We ran r2SCAN+rVV10 on the etch step (*O)3SiF + HF(g) + H2O(g) → (*O)2SiF2 + *OH + H2O(g) (HF breaking the Si-O back bond, with H2O as the proton's relay) on amorphous SiO₂ with a surface OH concentration of 4.1 × 10¹⁴ cm⁻² (1.45 nm² cell, Si site starting with one 1.58 Å bond to F and 1.60, 1.61 and 1.63 Å bonds to O) (remark: one patch of a glass that a learned potential made; one site of one small amorphous model; the reference surface relaxed to a lower form; the surface is metastable, as it has a lower form) and found that its QTAIM charge of the reacting Si atom in the transition state is 3.37 e and its QTAIM charge of the reacting F atom in the transition state is -0.84 e.